Formula	Case	Theory	Remark	Computed band gap [eV]
Ruddlesden-Popper Sr4Ti3O10	(001) film at +1% biaxial strain, space group Fmm2	r2SCAN+rVV10	not checked against measurements	2.28